| Crystal | Space group | Method | Result |
|---|---|---|---|
| Pt3V2 | No. 71 | PET-MAD-S 1.6 (machine-learned potential) | arithmetic mean of the Voigt and Reuss shear moduli 100.8 GPa; Hill-averaged Young's modulus 264.2 GPa; νH 0.310; polycrystalline longitudinal sound velocity 4.787 km s⁻¹; speed of sound (shear waves, polycrystal) 2.512 km s⁻¹; Debye characteristic temperature from elastic data 344.8 K |
| TiScP2 | No. 166 | MACE-MPA-0 (machine-learned potential) | arithmetic mean of the Voigt and Reuss shear moduli 94.66 GPa; Hill-averaged Young's modulus 225.8 GPa; second-order elastic constant C11 230.5 GPa; second-order elastic constant C12 46.09 GPa; second-order elastic constant C13 78.95 GPa; second-order elastic constant C33 235.9 GPa |